DFT results

ZnAlAsS [#160] by r²SCAN → lattice thermal conductivity along a at 300 K by the Boltzmann equation in r2SCAN 17.56 W/(m K), lattice thermal conductivity along b at 300 K by the Boltzmann equation in r2SCAN 17.56 W/(m K), lattice thermal conductivity along c at 300 K by the Boltzmann equation in r2SCAN 17.53 W/(m K), free path beyond which half of the heat is carried at 300 K by the Boltzmann equation in r2SCAN 181.3 nm, mean lattice thermal conductivity with one isotope of each element at 300 K by the Boltzmann equation in r2SCAN 18.10 W/(m K), share of the heat-carrying phonons' scattering that is by four-phonon collisions at 300 K by the Boltzmann equation in r2SCAN 11.5 %
NiCu7 [#225] by r²SCAN → shear modulus 63 GPa, Young's modulus 168 GPa
Mg2CrTi2O8 [P21/c] by r2SCAN+U → volume 10.1 Å³ per atom
NiPt3Ge4Te4 [#146] by HSE → calculated band gap 0.00 eV
Ba3Nb5O14N [#7] by r2SCANh (remark: without LO-TO splitting) → highest zone-center phonon frequency 896 cm⁻¹
ZnAlNOF6 [#143] by HSE06+D3 → net magnetic moment 0.00 μB per atom
CoCuAl3 [#12] by r²SCAN → shear modulus 92 GPa, Young's modulus 225 GPa
NiAu2O4 [I4/mmm] by r2SCAN+U → bulk modulus 140 GPa
BeAu2SiSe4 [I222] by r²SCAN → volume 23.6 Å³ per atom
BaCoN [#62] by HSE → calculated band gap 0.90 eV
VO(SO4) [#14] by r²SCAN → bulk modulus 52 GPa
Si3(BO3)4 [#220], temperature: 300 by r²SCAN → lattice thermal conductivity along c at 300 K by the Boltzmann equation in r2SCAN 1.34 W/(m K)
NiSn [#194], (11-20) surface plane, non-spin-polarized by r²SCAN → surface energy 1.37 J/m²
LiAlW2N4 [#164] by r²SCAN → volume 9.3 Å³ per atom
WC-type VN, (10-10) surface plane by r²SCAN → surface energy 3.50 J/m²
Ni2PtSn4 [#166] by r²SCAN → density 9.77 g/cm³, energy above competing phases 2 meV/atom, cohesive energy 4.31 eV/atom, states at Fermi level 0.31 per eV per atom
MgZn3S4 [#215], temperature: 300 by Boltzmann equation in r2SCAN → mean lattice thermal conductivity in r2SCAN at 300 K 19.1 W/(m K), lattice thermal conductivity in its worst direction at 300 K by the Boltzmann equation in r2SCAN 19.12 W/(m K), ratio of the best direction's lattice thermal conductivity to the worst's at 300 K by the Boltzmann equation in r2SCAN 1.00, mean width of the phonons, as a share of their frequency, at 300 K by the Boltzmann equation in r2SCAN 1.33 %, share of the lattice thermal conductivity that is tunnelling between modes at 300 K by the Boltzmann equation in r2SCAN 1.22 %
KWN2 [#129] by r²SCAN → contrast of the reflectance between polarisations at 633 nm 3 points
Te5S [#5], temperature: 600, bands: hse06, carriers: electrons, doping: 19 by perturbation theory (r2SCAN) → electronic permittivity, as AMSET was given it 21.2
Hg2SnSiP4 [#82] by r²SCAN → volume 23.2 Å³ per atom
ScB12 [#121] by r²SCAN → shear modulus 182 GPa, Young's modulus 430 GPa
MgP4Te [Pmn21] by an independent-particle absorption spectrum (r2SCAN+rVV10, shifted to HSE06's gap) → calculated height of the onset of absorption above the band gap 0.09 eV, birefringence at 589 nm 0.413, refractive index at 589 nm 3.63
ScW2C3 [#194] by GGA-PBEsol → volume 10.6 Å³ per atom
PaAu2Sn [#139], (112) surface plane by r²SCAN → surface energy 1.02 J/m²
Cu2MnS2 [#9], temperature: 300 by Boltzmann equation in PET-OMat, on a structure that the potential relaxed and DFT didn't → mean width of the phonons, as a share of their frequency, at 300 K by the Boltzmann equation in a learned potential 4.64 %
La4Cu3MoO12 [P21/m], temperature: 300 by Boltzmann equation in PET-OMat, on a structure that the potential relaxed and DFT didn't → mean lattice thermal conductivity at 300 K by the Boltzmann equation in a learned potential 1.95 W/(m K), lattice thermal conductivity in its best direction at 300 K by the Boltzmann equation in a learned potential 2.29 W/(m K), lattice thermal conductivity in its worst direction at 300 K by the Boltzmann equation in a learned potential 1.67 W/(m K), ratio of the best direction's lattice thermal conductivity to the worst's at 300 K by the Boltzmann equation in a learned potential 1.37, mean lattice thermal conductivity with one isotope of each element at 300 K by the Boltzmann equation in a learned potential 1.96 W/(m K), mean width of the phonons, as a share of their frequency, at 300 K by the Boltzmann equation in a learned potential 3.69 %
CaTa2O4 [#57] by HSE → calculated least direct gap 2.49 eV, calculated band gap with spin-orbit coupling 2.10 eV, density 8.87 g/cm³, energy above competing phases 25 meV/atom
Cu4CdSn [#216] by r²SCAN → formation energy 0.02 eV per atom
CsSrAsSe4 [P21] by r2SCAN+rVV10 → net magnetic moment 0.00 μB per atom
Zn2AsI [#122] by r2SCAN+rVV10 → lattice thermal conductivity in its best direction at 300 K by the Boltzmann equation in r2SCAN 1.39 W/(m K)
Tl2SrTe2 [#164] by HSE06 with spin-orbit coupling where it matters, at 300 K → density-of-states mass of the holes in HSE06 0.33 mₑ, density-of-states mass of the electrons in HSE06 0.63 mₑ
La3Al4O7 [#12] by r²SCAN → calculated band gap 0.00 eV